First-principles data

Within rev-vdW-DF2, InSiTe3 [R-3, rhombohedral] is found to have a formation energy from the elements of -0.19 eV per atom.

LiHo3GeS7 [P6_3, hexagonal] was studied in DFT (r2SCAN), where its formation energy from the elements equals -1.82 eV per atom.

Within DFT (r2SCAN), Sr3CrS5 [P6_3/mcm, hexagonal] is found to have a formation energy from the elements of -1.83 eV per atom.

Within DFT (r2SCAN), Fe5Ir [P-62m, hexagonal] is found to have a formation energy from the elements of 0.07 eV per atom.

Within DFT (r2SCAN), ZnSc2O4 spinel is found to have a formation energy from the elements of -3.18 eV per atom.

Mn12Fe17 [Fmm2, orthorhombic] was studied in DFT (r2SCAN), where its formation energy from the elements equals 0.17 eV per atom.

LiCdSb [P6_3/mmc, hexagonal] was studied in DFT (r2SCAN), where its formation energy from the elements equals -0.30 eV per atom.

Within DFT (r2SCAN), Te [P-3m1, trigonal] is found to have a formation energy from the elements of 0.09 eV per atom. In the lab, Te (amorphous) shows a formation enthalpy of 2.7 kcal/mol (298 K).

Fe2CoAl4 [I4/mmm, tetragonal] was studied in DFT (r2SCAN), where its formation energy from the elements equals -0.21 eV per atom.

LiNiSn [Pnma, orthorhombic] was studied in DFT (r2SCAN), where its formation energy from the elements equals -0.29 eV per atom.

Within DFT (r2SCAN), Sc5Te4 [I4/m, tetragonal] is found to have a formation energy from the elements of -1.15 eV per atom.

Within DFT (r2SCAN), Fe8Si [I4/mmm] is found to have a formation energy from the elements of -0.04 eV per atom.

Zr2PbC MAX phase was studied in DFT-PBEsol, where its formation energy from the elements equals -0.76 eV per atom.

Within hybrid DFT (HSE06), Sr2MoO5 [P1, triclinic] is found to have a formation energy from the elements of -2.58 eV per atom.

Ba3CrS5 [P63/mcm] was studied in DFT (r2SCAN), where its formation energy from the elements equals -1.86 eV per atom.

Cu2CdSiTe2Se2 [Fmm2, orthorhombic] was studied in DFT (r2SCAN), where its formation energy from the elements equals -0.34 eV per atom.

MnGeO3 perovskite was studied in DFT (r2SCAN), where its formation energy from the elements equals -1.82 eV per atom.

Within DFT (r2SCAN), Th2Ni3P4 [P-4m2, tetragonal] is found to have a formation energy from the elements of -1.10 eV per atom.

AgZn3GaS5 [C222_1, orthorhombic] was studied in r2SCAN+rVV10, where its formation energy from the elements equals -0.82 eV per atom.

NiSbAs [P213] was studied in DFT (r2SCAN), where its formation energy from the elements equals -0.20 eV per atom.

Within DFT (r2SCAN), Mg3Nb6O11 [P-3m1, trigonal] is found to have a formation energy from the elements of -2.68 eV per atom.

Sr3PN [Pm-3m] was studied in r2SCAN+rVV10, where its formation energy from the elements equals -1.02 eV per atom.

Mg2VN3 [Cmc2_1, orthorhombic] was studied in DFT-PBEsol, where its formation energy from the elements equals -1.02 eV per atom.

P2Te3 [C2/m, monoclinic] was studied in r2SCAN+rVV10, where its formation energy from the elements equals 0.14 eV per atom.